Calculated properties

## Zr3As2Se4 (space group Immm)
r2SCAN+D4 results
shear modulus: 56 GPa
Young's modulus: 140 GPa

## Co4Pd (space group I4/m)
r2SCAN+rVV10 results
shear modulus: 71 GPa
Young's modulus: 190 GPa

## K12Ga5Ge7H41 (space group Pm)
r2SCAN meta-GGA results
shear modulus: 8 GPa
Young's modulus: 20 GPa

## MgFe2Ni3Sb3 (space group P6_3mc)
r2SCAN meta-GGA results
shear modulus: 28 GPa
Young's modulus: 75 GPa

## CuFeO2 (space group Amm2)
r2SCAN+U results
shear modulus: 40 GPa
Young's modulus: 111 GPa

## Fe13Co2Rh5 (space group I4/mmm)
r2SCAN meta-GGA results
shear modulus: 101 GPa
Young's modulus: 260 GPa

## BaNi3Ir2O12 (space group P-3)
r2SCAN meta-GGA results
shear modulus: 59 GPa
Young's modulus: 153 GPa

## Mn6CoIr2 (space group C2/m)
r2SCAN meta-GGA results
shear modulus: 81 GPa
Young's modulus: 205 GPa

## CaCrO3 (space group Pnma)
r2SCAN+U results
shear modulus: 108 GPa
Young's modulus: 274 GPa

## Cu3Ru4O12 (space group Im-3)
r2SCAN+U results
shear modulus: 109 GPa
Young's modulus: 283 GPa

## CoIr (space group Pnma)
r2SCAN meta-GGA results
shear modulus: 124 GPa
Young's modulus: 322 GPa

## Bi2SnO6 (space group Pna2_1)
r2SCAN meta-GGA results
shear modulus: 62 GPa
Young's modulus: 158 GPa

## SrLaFeTiSiN3 (space group P4/nmm)
DFT (PBEsol) results
shear modulus: 54 GPa
Young's modulus: 145 GPa

## Mg2Cu3Si (space group P63/mmc)
r2SCAN meta-GGA results
shear modulus: 73 GPa
Young's modulus: 179 GPa

## Ti2WCo9 (space group P-3m1)
r2SCAN meta-GGA results
shear modulus: 87 GPa
Young's modulus: 232 GPa

## CaV2O5 (space group Pmmn)
r2SCAN+U results
shear modulus: 49 GPa
Young's modulus: 122 GPa

## Th2N2Te (space group I4/mmm)
r2SCAN+rVV10 results
shear modulus: 45 GPa
Young's modulus: 115 GPa

## ThSe2 (space group Pnma)
r2SCAN+rVV10 results
shear modulus: 33 GPa
Young's modulus: 87 GPa

## Ba2La2Ti4H3O9 (space group P6_3/mmc)
r2SCAN meta-GGA results
shear modulus: 72 GPa
Young's modulus: 186 GPa

## ordered TiGe0.25Si1.75 (space group P-1)
r2SCAN meta-GGA results
shear modulus: 110 GPa
Young's modulus: 259 GPa

## RaMnFe4O8 (space group P31c)
r2SCAN+U results
shear modulus: 55 GPa
Young's modulus: 147 GPa

## ThCr2Si2-type SrCo2P2
r2SCAN meta-GGA results
shear modulus: 52 GPa
Young's modulus: 131 GPa

## SnTeS4 (space group P2/c)
r2SCAN+rVV10 results
shear modulus: 19 GPa
Young's modulus: 47 GPa

## Fe2GeO5 (space group P-1)
r2SCAN+U results
shear modulus: 75 GPa
Young's modulus: 191 GPa